[DFT (r2SCAN)] a-InGaZnO4 (low density, 5.24 g/cc), O atom (bonded to 2 In and 2 Zn; 3.67 Å from the defect) (the lower in shift of 2 such) at interstitial H (charge +1; as a hydroxyl; nearest metals Zn at 2.5 Å, Zn at 2.5 Å, In at 2.8 Å, In at 2.8 Å and Ga at 2.9 Å) (remark: not checked against measurements; a learned potential made the glass; includes a lasting rearrangement of the glass; without the cell's charged background, about 0.2 eV higher per unit of positive charge; with the core hole its sign may differ): O 1s binding energy shift without final-state effects, relative to the O average in the defect-free film = -0.61 eV, initial-state O 1s core-level binding energy shift relative to the same atom in the defect-free structure = -0.12 eV